1. Zr₃O₃N₂(100) (Cmc2₁): r2SCAN meta-GGA surface energy σ 1.2 J/m2
2. Mg₅O₄Te(021) (C2): r2SCAN meta-GGA (remark: perhaps lowered by a distortion) surface energy σ 0.4 J/m2
3. MoNaSeS(010) (P1̄): r2SCAN+rVV10 surface energy σ 0.7 J/m2
4. PtNiSi₂(111) (P2₁/m), no spin: r2SCAN meta-GGA surface energy σ 1.4 J/m2
5. SnBeCuLiS₄(110) (I4̄): r2SCAN meta-GGA (remark: may be polar) surface energy σ 0.7 J/m2
6. PtCo₂TlO₆(001) (Cmcm): r2SCAN meta-GGA surface energy σ 0.2 J/m2
7. GeSi(0001) (R3̄m): r2SCAN meta-GGA surface energy σ 1.4 J/m2
8. Zn₁₂Mg₃GeF₃₂(110) (Cmmm): r2SCAN+rVV10 surface energy σ 0.7 J/m2
9. Hf₃Sr₈Ge₅O₂₄(210) (Pm3̄m): r2SCAN meta-GGA surface energy σ 1.4 J/m2
10. Mg₂Yb₄Sb₂S₃(011̄2) (P3̄m1): r2SCAN+rVV10 (remark: perhaps lowered by a distortion) surface energy σ 0.7 J/m2
11. AgSbSiO₅(210) (Pnna): r2SCAN meta-GGA (remark: may be polar) surface energy σ 1.1 J/m2
12. Fe₃Mn₂O₂(001) (I4/mmm): r2SCAN meta-GGA surface energy σ 1.3 J/m2
13. V₁₇ZrB₃₆(101̄2) (P6/mmm): r2SCAN meta-GGA surface energy σ 2.9 J/m2
14. Pr2Tm3Ru2 (C2/c), (110) surface: r2SCAN meta-GGA surface energy σ 1.1 J/m2
15. OsHf₁₆Zn₁₅O₄₈(010) (P1): r2SCAN meta-GGA (remark: may be polar) surface energy σ 1.7 J/m2
16. In₇Y₈SbO₂₄(011) (P1̄): r2SCAN meta-GGA surface energy σ 1.0 J/m2